Computed values

compound	space group	system	theory	result	lab value
ordered Hg₀.₂Zn₀.₈S	I-4m2	-	DFT (PBE)	crystal density 4.827 g/cm^3; nearest-neighbor distance averaged over all atoms 2.385 Å; lattice parameter along the a axis 3.910 Å; unit cell dimension c 28.01 Å; ⟨d⟩ from the Hg site to its 4 NNs 2.571 Å	-
SrSnO₃	Imma	-	DFT (PBEsol)	maximum distance from Sr to its first-shell neighbors 2.590 Å	-
rock-salt AgCl	Fm-3m	+2.4% biaxial strain in the (111) plane	PBE+D3(BJ)	average electron effective mass 0.27 m0	unstrained AgCl (Fm-3m): electron mass 0.43 m_e (polaron mass, cyclotron resonance)
Nb₆As₅P	C2	(001)-plane biaxial strain: +1%	DFT (PBEsol)	lattice parameter along the a axis 4.889 Å; lattice constant b 11.64 Å; unit cell dimension c 7.625 Å; crystal density 7.774 g/cm^3; nearest-neighbor distance averaged over all atoms 2.576 Å; shortest As nearest-neighbour distance 2.582 Å	-
Si8CGe7	C2	-	HSE06@PBE	calculated lowest direct band-gap energy E_dir 0.973 eV	-
ZrMoN₂	P4/mmm	at the lattice parameters of ZrTiN₂	DFT-LDA	mean density of states in a window of roughly ±0.2 eV centred on EF 0.614 states/eV per atom; mean Fermi velocity ⟨vF⟩ 5.374 10⁵ m/s	-
NaBiZr₂O₆	Fm-3m	-	DFT (PBE)	heat of formation -2.43 eV atom⁻¹	-
B₃N₂As	Cm	-	rev-vdW-DF2	polycrystalline shear wave velocity 4.835 km/s; Debye temperature derived from elastic moduli 728.8 K	-
GeBi₂Te₄	-	two-dimensional crystal	HSE06@PBE	E_vac − E_CBM 3.93 eV	-
Hf3ZrO8	Pmm2	+1.6% biaxial strain in the (001) plane	PET-OMat-S (machine-learned potential)	V/N 11.6 Å^3/atom	-
Ga5P2As3	Imm2	-1% uniaxial strain along [010]	PET-OMAD-S (machine-learned potential)	ΔE vs. the undeformed cell 0.735 meV atom⁻¹; uniaxial stress (tension positive) -1.092 GPa	-
GaB4P5	Cm	+2.4% biaxial strain in the (001) plane, other dimensions held	PET-OMat-S (machine-learned potential)	ΔE vs. the undeformed cell 14.72 meV atom⁻¹; direction-averaged in-plane stress σip (positive for tension) 7.090 GPa	-